Computed values

compound; symmetry; case; functional; remark; result
(001)-oriented potassium tetraiodoaurate surface; No. 14; 13.5 Å film; r²SCAN; -; electron affinity 5.00 eV
Ba2CaIn2Sb4; C2/m; neutral Sb vacancy (7-fold site), 36-atom cell; LDA; -; density of states within about 0.4 eV of the Fermi level 0.246 states/eV per atom
(110)-oriented ZnCa2O3 surface; No. 36; 11.2 Å film; HSE12s; doubtful: the cells may differ in a second way, such as a distortion that only some of them made, so their differences needn't come from the stated change; ionization energy 4.57 eV
Sc5Si3; No. 193; V_Sc⁰ center (8-fold site), 32-atom cell; PBEsol; -; density of states within about 0.4 eV of the Fermi level 0.675 states/eV per atom
SnCdSTe; Pmmn; -; r²SCAN; -; "lattice constant a 4.233 Å; lattice constant b 5.883 Å; lattice constant c 8.489 Å; density 6.140 g/cm³; mean distance to the nearest neighbour 2.838 Å; mean distance from Te to its 6 nearest neighbours 3.081 Å"
L10 NiFe; P4/mmm; (110) surface, 7.0 Å film; PBEsol; -; "mean distance to the nearest neighbour 2.444 Å; distance between the film's outermost nuclei 5.277 Å; shortest distance between two atoms 2.432 Å"
Cd2ZnSeSTe; Cm; -; HSE06; doubtful: it includes the strain energy of another functional's geometry; energy of mixing from Cd2ZnS2Te and Cd2ZnSe2Te in the P3m1 structure 0.875 meV/atom
Sn2PtSe6; C2/m; Cl substituting for Se (next to 1 Pt and 2 Sn), 1 in 18; rVV10; -; density of states within about 0.4 eV of the Fermi level 0.304 states/eV per atom
SnCo2Ge; No. 14; -; MACE-MPA-0 (machine-learned potential); -; volume 15.0 Å³/atom
NbRu3; P63/mmc; (0001) surface, 4.3 Å film; rVV10; doubtful: it includes the strain energy of another functional's geometry; surface energy 2.40 J/m2
(101)-oriented Zn4Cu5Ag surface; No. 123; 11.4 Å film; HSE06; -; calculated band gap 0.00 eV
CrCu2Se4; No. 121; two-dimensional (2D) nanosheet, 2 layers; r²SCAN; -; electron affinity 4.86 eV